Simulation summary

CrCoP (space group Pnma); PBE; density 6.91 g/cm³; decomposition energy ΔEd (compound minus competing phases) -91 meV/atom; energy of cohesion 4.80 eV atom⁻¹; DOS(EF) 0.61 per eV per atom
BePO2N (space group Cc); HSE06; formation enthalpy -2.00 eV atom⁻¹
Na2NiGaO4 (space group P-1); r2SCAN+U; total magnetic moment per atom 0.00 Bohr magnetons per atom
stishovite (silica); r²SCAN; total magnetic moment per atom 0.00 Bohr magnetons per atom
LiRh2Bi (space group Fm-3m); a learned potential, on a structure that the potential relaxed and DFT didn't; MLIP-relaxed volume (no DFT relaxation) 15.17 A^3/atom; MLIP formation energy (MLIP-relaxed structure, no DFT relaxation) -0.287 eV atom⁻¹; machine-learned force field energy above the hull of competing phases (MLFF-optimised geometry, not optimised by DFT) -2 meV/atom
KOH (space group P4/nmm); HSE06; theoretical E_gap 5.68 eV
SrNi4P2 (space group P42/mnm); r²SCAN; total magnetic moment per atom 0.00 Bohr magnetons per atom
NiGa4SiS4 (space group I-4); r²SCAN; formation enthalpy -0.50 eV atom⁻¹
CaLa2Au3Sn3 (space group R3m); r²SCAN; total magnetic moment per atom 0.00 Bohr magnetons per atom
TiCo2PtH (space group P4/mmm); r²SCAN; density 11.36 g/cm³; energy of cohesion 4.73 eV atom⁻¹; DOS(EF) 0.24 per eV per atom
Rb2HgGeTe4 (space group I-42m); HSE06; theoretical Eg^dir 1.33 eV
MnCoRhAs (space group F-43m); r²SCAN; formation enthalpy -0.29 eV atom⁻¹
Ba2(BO3)(NO3) (space group Pmmn); r²SCAN; decomposition energy ΔEd (compound minus competing phases) 49 meV/atom
Li2MnOSe (space group I4/mmm); r²SCAN; largest altermagnetic band splitting 0.65 eV; energy by which the lowest altermagnetic ordering is favored over its best non-AM competitor 4.9 meV per magnetic atom
beryllium tetrafluoroborate (Be(BF4)2) (space group Cc); r²SCAN; formation enthalpy -3.11 eV atom⁻¹
CaY2ThTe6 (space group Fdd2); r2SCAN+rVV10; density 5.61 g/cm³; decomposition energy ΔEd (compound minus competing phases) 42 meV/atom; energy of cohesion 4.84 eV atom⁻¹